Simulation summary

When Cs2SnCl5Br (space group I4mm) is calculated with DFT-PBEsol, the elastic constant C33 is 17.11 GPa, the elastic constant C44 is 7.76 GPa, the Poisson's ratio (Hill average) is 0.265, the longitudinal speed of sound in a polycrystal is 2.297 km/s, the transverse speed of sound in a polycrystal is 1.298 km/s and the elastic Debye temperature is 136.2 K.

When K2NiH4 (space group I4/mmm) is calculated with DFT-r2SCAN, the elastic constant C33 is 35.96 GPa, the elastic constant C44 is 8.41 GPa, the Poisson's ratio (Hill average) is 0.283, the longitudinal speed of sound in a polycrystal is 3.902 km/s, the transverse speed of sound in a polycrystal is 2.146 km/s and the elastic Debye temperature is 276.1 K.

We ran DFT-r2SCAN on Li2NbVS4 (space group P-6m2) and found that its elastic constant C33 is 142.3 GPa, its elastic constant C44 is 50.69 GPa, its Poisson's ratio (Hill average) is 0.208, its longitudinal speed of sound in a polycrystal is 6.571 km/s, its transverse speed of sound in a polycrystal is 3.988 km/s and its elastic Debye temperature is 528.8 K.

We ran DFT-HSE06 on Ti6CoAg (space group I4/mmm) and found that its elastic constant C33 is 154.2 GPa, its elastic constant C44 is 91.54 GPa, its Poisson's ratio (Hill average) is 0.318, its longitudinal speed of sound in a polycrystal is 6.010 km/s, its transverse speed of sound in a polycrystal is 3.107 km/s and its elastic Debye temperature is 411.2 K.